Simulation summary

1. rhombohedral ordered ZrAs0.5P0.5 in #160: r²SCAN nearest neighbours (Zr–P) 2.59 Å, nearest neighbours (Zr–As) 2.78 Å
2. monoclinic lanthanum ruthenium telluride La4RuTe3 in #13: r²SCAN+rVV10 mean Bader charge (La) 1.47 e, mean Bader charge (Ru) -1.98 e, mean Bader charge (Te) -1.30 e
3. triclinic CaFeV(P2O7)2 in #1: r²SCAN+U mean Bader charge (Ca) 1.68 e, mean Bader charge (Fe) 2.08 e, mean Bader charge (V) 2.08 e, mean Bader charge (P) 3.88 e, mean Bader charge (O) -1.53 e
4. Sr2Rh4ZnSb3 in P-4m2: r²SCAN calculated band gap with spin-orbit coupling 0.00 eV